DFT results

We ran r2SCAN+rVV10 on the reaction Si-O + HCl → Si-Cl + H-O of one molecule with one Si-O bond in amorphous silicon oxycarbide with 9% C and no H (modelled as Si42C10O64) (at one 1.63 Å bond picked as typical, with the attacked Si bonded to 4 O, and the leaving O to 2 Si at an angle of 134° to the bond, before the molecule comes) (remark: the glass is a bond-switching model) and found that its net Bader charge of the silicon atom under attack is 3.26 e and its Bader charge q(O) of the leaving atom is -1.63 e.

We ran transition-state theory on rev-vdW-DF2//r2SCAN+rVV10 on the reaction O-H* + Hf(NMe2)4 → O-Hf(NMe2)3* + HNMe2 (Hf(NMe2)4 = tetrakis(dimethylamido)hafnium) at a full inhibitor layer of ethanol (bound by EtOH + OH* → C2H5O* + H2O; 3.4 per nm²), less one molecule per cell, on amorphous MoO3 with 4.1 OH per nm² (a model of molybdenum's native oxide) (1.46 nm² cell, gas at 10 Pa) (remark: not checked against measurements; a structure isn't fully relaxed; from a constrained structure, not a true saddle; its electronic state is in doubt; may be too low, as electrons probably enter the slab's coarsely sampled conduction band; one patch of a glass that a learned potential made; the true top may be higher; with estimated vibrations) and found that its log10 of the site-normalised net rate (s⁻¹) at 150 °C, parallel reactions not considered is 4.1, its log10 of the site-normalised net rate (s⁻¹) at 250 °C, parallel reactions not considered is 4.1 and its log10 of the site-normalised net rate (s⁻¹) at 350 °C, parallel reactions not considered is 4.0.